Simulation summary

1. wurtzite GaN in P63mc, Ca on Ga's site next to Sc on Ga's site, charge +1, spin 1, about Cs symmetry, nucleus: Ca with 5 N at 2.20 to 2.92 Å, part of the defect, 2.25 Å from the atom with the most spin: DD-PBE0 on HSE06 geometries (remark: the isotropic part lacks core polarization) A_iso(⁴³Ca) -11.9 MHz, anisotropic ⁴³Ca hyperfine constant b (A∥ = a + 2b) -2.86 MHz
2. 2H-AlN, Ca_Al-V_N associate, charge +1, spin 1/2, about Cs symmetry, nucleus: Ca with 4 N at 2.19 to 2.87 Å, part of the defect, 3.11 Å from the atom with the most spin: HSE06 hybrid DFT (remark: the isotropic part lacks core polarization) A_iso(⁴³Ca) -53.5 MHz, anisotropic ⁴³Ca hyperfine constant b (A∥ = a + 2b) -6.85 MHz